Calculated properties

1. Pt2Pd2Sn (space group C2/m): rev-vdW-DF2 DOS within ~0.2 eV of E_F 0.629 states/eV per atom
2. tetragonal Ag3NiHf2 (space group P4mm, No. 99): LDA DOS within ~0.2 eV of E_F 0.483 states/eV per atom, maximum local spin moment 0.000 μB
3. CsF2 (space group I4/mmm), (001) surface, 7.1 Å film: vdW-DF3-opt1 DOS within ~0.2 eV of E_F 1.872 states/eV per atom
4. TiV3 (space group Cmcm), (001) surface, 10.5 Å film: HSEsol DOS within ~0.2 eV of E_F 0.948 states/eV per atom
5. tetragonal Ni2Nb3(110) slab (space group I4/mmm, No. 139), slab thickness = 9.0 Å: HSE06 DOS within ~0.2 eV of E_F 0.843 states/eV per atom
6. tetragonal Rh5NbMg4 (space group P4/mmm, No. 123): r²SCAN DOS within ~0.2 eV of E_F 0.450 states/eV per atom
7. Pd3AuSn2Sb6 (space group R-3), (0001) surface, 7.5 Å film: r2SCAN+SOC DOS within ~0.2 eV of E_F 0.474 states/eV per atom
8. V5Sb4 (space group I4/m), (110) surface, 20.7 Å film: PBEsol DOS within ~0.2 eV of E_F 0.722 states/eV per atom